## α-cristobalite SiO2 (101) with silanol number αOH = 4.9 nm⁻² (single silanols), surface O atom (bonded to Si, and to Zr of the adsorbate; 0.4 Å below the adsorbate-free surface's top heavy atom) beside reacted Zr(OiPr)4 (turned into C12H29O4Zr (with H from the slab, on O)), adsorbate coverage of 0.61 per nm²
r²SCAN on r²SCAN+rVV10 geometries results
remark: other products may be lower
ground-state partial charge on O from Bader analysis: -1.53 e
QTAIM charge of O in the presence of the core hole, including the hole's charge: -0.86 e

## monoclinic hafnia, defect pair of interstitial Cu and N substituting for O (Cu_i–N_O), charge -1, spin 1/2, on the O site with 4 Hf at a mean 2.20 Å, about C1 symmetry, nucleus: Hf with 7 O at 2.07 to 2.29 Å and 1 Cu at 2.68 Å, 2.68 Å from the atom with the most spin
HSE06 results
remark: hardly checked against measurements for such a metal; this charge is never the stable one; the orbital term is left out, and may be large; the isotropic part lacks core polarization
¹⁷⁷Hf A-tensor eigenvalue of smallest magnitude: 27.6 MHz
intermediate-magnitude principal value of the ¹⁷⁷Hf hyperfine tensor: 31.3 MHz
¹⁷⁷Hf principal hyperfine coupling constant (largest in magnitude): 54.1 MHz

## bare (110)-oriented Mo, band of the antisymmetric Mo-C stretch of C bonded to three Mo and O (mixed with the skeletal bend at C bonded to three Mo and O; one mode per cell) at the reacting site after the step Ru(dmbd)(CO)3 → Ru(dmbd)(CO)2* + CO* (dmbd = 2,3-dimethylbutadiene), supercell cross-section 1.1 nm²
r²SCAN+rVV10 results
remark: not checked against measurements; the product may have lower forms
surface-normal component of the infrared intensity per cell: 0.2 km/mol

## MgAl2O4 (amorphous), one Ne atom, energetically preferred site in one glass model, centered 2.46 Å from the nearest atom of the unperturbed network, closest approach Ne–Al at 2.51 Å
r²SCAN+rVV10 results
remark: not checked against measurements; a learned potential made the glass
incorporation energy E_inc (free-gas reference, negative means bound): 0.37 eV
ZPE term in the dissolution energy: 0.04 eV

## OH-terminated amorphous Al2O3 (7.2 OH nm⁻²), band of the O-H stretch of hydrogen-bonded OH bonded to two Al (the higher in wavenumber of 2 such; one mode per cell), supercell cross-section 1.1 nm²
PBEsol results
remark: one small patch, and a learned potential made the glass
mean bond length ⟨r⟩ of the stretching bonds: 0.995 Å